crystal  symmetry  case  theory  remark  result
In3BAs4  Amm2, #38  keeping the In3BP4 lattice  DFT-r2SCAN  -  mean NN distance 2.293 Å; average distance from the As site to its first coordination shell 2.318 Å
MnCu2TeO6  R3  +1.5% biaxial strain in the (0001) plane, other dimensions held  DFT-PBEsol  doubtful  mean NN distance 1.945 Å; longest Mn–X distance (X = first-shell neighbor) 1.934 Å
NiAuSn4  P4/mmm, #123  keeping the NiAuIn4 lattice  DFT-r2SCAN  -  mean NN distance 2.714 Å; average distance from the Sn site to its 9 nearest neighbors 2.960 Å
K2PbMnV2O8  P-3m1  on the lattice of K2BaMnV2O8  DFT-HSE06  -  mean NN distance 1.934 Å; average distance from the Pb site to its 6 nearest neighbors 2.812 Å
TiCoNi2  P4/mmm, #123  keeping the TiNi2Pd lattice  DFT-r2SCAN  -  mean NN distance 2.605 Å; average distance from the Co site to its 12 nearest neighbors 2.612 Å
CoRuAs2  P2_1/m, #11  keeping the CoRuP2 lattice  DFT-r2SCAN  -  mean NN distance 2.281 Å; average distance from the As site to its first coordination shell 2.410 Å
SnGeGa4Se8  R3m, #160  keeping the SnGeIn4Se8 lattice  DFT-PBEsol  -  mean NN distance 2.680 Å; average distance from the Ga site to its first coordination shell 2.723 Å
BiSb3As4Te4  Cm, #8  keeping the BiSb3As4Se4 lattice  r2SCAN+D3(BJ)  -  mean NN distance 2.676 Å; average distance from the Te site to its 4 nearest neighbors 2.974 Å
ThFe2Si2  I4/mmm, #139  uniaxially strained by -3.6% along [100], zero transverse strain  DFT-r2SCAN  -  mean NN distance 2.397 Å; d_min(Fe–first shell) 2.234 Å; longest Fe–X distance (X = first-shell neighbor) 2.260 Å
InGa2Sb3N6  Amm2, #38  keeping the InGa2Al3N6 lattice  DFT-r2SCAN  -  mean NN distance 1.883 Å; average distance from the Sb site to its first coordination shell 2.031 Å
Cd2Ga2O5  R3m, #160  +1.8% shear, axes [0001] and [11-20]  DFT-r2SCAN  -  mean NN distance 2.037 Å; d_min(O–first shell) 1.898 Å; longest O–X distance (X = first-shell neighbor) 2.209 Å
SiGe  P-4m2, #115  (100) in-plane biaxial strain of +1.5%, no out-of-plane cell relaxation  DFT-HSE06  -  mean NN distance 2.411 Å; d_min(Ge–first shell) 2.419 Å; longest Ge–X distance (X = first-shell neighbor) 2.466 Å
MnCoGe  Pnma  +3.38% shear strain between [100] and [001]  DFT-PBEsol  -  mean NN distance 2.372 Å; d_min(Co–first shell) 2.299 Å; longest Co–X distance (X = first-shell neighbor) 2.346 Å
cubic TiAl3  -  uniaxially strained by -3% along [110], zero transverse strain  DFT-r2SCAN  -  mean NN distance 2.712 Å; d_min(Al–first shell) 2.712 Å; longest Al–X distance (X = first-shell neighbor) 2.796 Å
LaTaN2O  Fmmm, #69  (001) in-plane biaxial strain of +1.5%, no out-of-plane cell relaxation  DFT-HSE06  -  mean NN distance 2.159 Å; d_min(Ta–first shell) 2.056 Å; longest Ta–X distance (X = first-shell neighbor) 2.083 Å
FeRhPt  I4mm, #107  +1.2% shear, axes [001] and [100]  DFT-PBEsol  not the ground state  mean NN distance 2.569 Å; d_min(Pt–first shell) 2.613 Å; longest Pt–X distance (X = first-shell neighbor) 2.779 Å
W3Pt  Pm-3n, #223  keeping the Cr3Pt lattice  DFT-PBEsol  -  mean NN distance 2.374 Å; average distance from the W site to its 14 nearest neighbors 2.680 Å
alpha-Ga2O3  -  +1.5% shear, axes [0001] and [11-20]  DFT-HSE06  -  mean NN distance 1.923 Å; d_min(O–first shell) 1.920 Å; longest O–X distance (X = first-shell neighbor) 2.099 Å
SbAs3S4Te2  Cm, #8  keeping the SbGa3S4Te2 lattice  DFT-HSE06  -  mean NN distance 2.362 Å; average distance from the As site to its 4 nearest neighbors 2.630 Å
NiAlCl6  C2/m, #12  (100) in-plane biaxial strain of +4.5%, no out-of-plane cell relaxation  r2SCAN+rVV10  -  mean NN distance 2.285 Å; d_min(Ni–first shell) 2.237 Å; longest Ni–X distance (X = first-shell neighbor) 2.391 Å
Au4Pt3  Imm2, #44  keeping the Ru4Pt3 lattice  DFT-PBEsol  -  mean NN distance 2.687 Å; average distance from the Au site to its 12 nearest neighbors 2.711 Å
BaCdPt  P4/nmm  +2.4% biaxial strain in the (001) plane, other dimensions held  DFT-r2SCAN  -  mean NN distance 3.066 Å; d_min(Pt–first shell) 2.885 Å; longest Pt–X distance (X = first-shell neighbor) 2.885 Å
SnSeTe  C2/m  on the lattice of PtSeTe  rVV10  -  mean NN distance 2.792 Å; average distance from the Sn site to its 6 nearest neighbors 2.831 Å
Mo2Cu3  P4/nmm  on the lattice of Ta2Cu3  DFT-PBEsol  -  mean NN distance 2.601 Å; average distance from the Mo site to its 12 nearest neighbors 2.769 Å
Ti2Pt2InSb  I-42d, #122  (001) in-plane biaxial strain of +2.4%, no out-of-plane cell relaxation  DFT-HSE06  -  mean NN distance 2.702 Å; d_min(Ti–first shell) 2.706 Å; longest Ti–X distance (X = first-shell neighbor) 3.154 Å
Cr2InC  P63/mmc  on the lattice of V2InC  DFT-PBEsol  -  mean NN distance 2.221 Å; average distance from the Cr site to its 3 nearest neighbors 1.983 Å
La2AlSi  Amm2, #38  (010) in-plane biaxial strain of -4.5%, no out-of-plane cell relaxation  DFT-r2SCAN  -  mean NN distance 2.799 Å; d_min(Al–first shell) 2.535 Å; longest Al–X distance (X = first-shell neighbor) 2.536 Å
W5V2  I4/mmm, #139  keeping the Nb5V2 lattice  DFT-r2SCAN  -  mean NN distance 2.784 Å; average distance from the W site to its first coordination shell 2.894 Å
Ag3P11  Cm, #8  (001) in-plane biaxial strain of -4.5%, no out-of-plane cell relaxation  DFT-r2SCAN  -  mean NN distance 2.210 Å; d_min(Ag–first shell) 2.400 Å; longest Ag–X distance (X = first-shell neighbor) 2.516 Å
SnMo3S7Te  P3m1, #156  +3% shear, axes [1-100] and [0001]  r2SCAN+D3(BJ)  -  mean NN distance 2.460 Å; d_min(S–first shell) 2.414 Å; longest S–X distance (X = first-shell neighbor) 2.621 Å
C32H16B2Co2O8  P-1, #2  uniaxially strained by +3.6% along [100], zero transverse strain  rVV10  -  mean NN distance 1.199 Å; d_min(C–first shell) 1.088 Å
In5Sb3S  P6_3/mcm, #193  keeping the Sc5Sb3S lattice  DFT-r2SCAN  -  mean NN distance 2.822 Å; average distance from the In site to its first coordination shell 2.955 Å